Calculations on an antiparallel bilayer of PtSe2 midway between AbC AcB and AbC BaC stacking (at +2% biaxial strain, sites lettered from the bottom, anions in capitals) with LDA (remark: not checked against measurements) yield an energy relative to AbC AcB stacking of 38.66 meV per unit cell and an interlayer spacing between the facing atomic planes of 2.733 Å. With optB86b-vdW, we obtain for an antiparallel bilayer of SnSe2 in AbC CbA stacking (at -4% biaxial strain, sites lettered from the bottom, anions in capitals) (remark: not checked against measurements; sensitive to the choice of valence shells) an energy relative to AbC AcB stacking of 83.76 meV per unit cell and an interlayer spacing between the facing atomic planes of 3.758 Å. Calculations on two-layer ZrSe2 in antiparallel alignment with one layer translated half the way from AbC AcB to AbC BaC stacking (at -4% biaxial strain, sites lettered from the bottom, anions in capitals) with LDA (remark: not checked against measurements; rough, as the gap is nearly or fully closed) yield an energy relative to AbC AcB stacking of 11.39 meV per unit cell and an interlayer spacing between the facing atomic planes of 2.969 Å. Calculations on an antiparallel bilayer of HfS2 with its upper layer shifted 1/6 of the cell's long diagonal from AbC CbA stacking (at -2% biaxial strain, sites lettered from the bottom, anions in capitals, AbC AcB is at 1/3) with r2SCAN+rVV10 (remark: not checked against measurements) yield an energy relative to AbC AcB stacking of 36.15 meV per unit cell, an interlayer spacing between the facing atomic planes of 3.347 Å and an electrostatic potential step (vacuum above minus below) of 11.2 mV.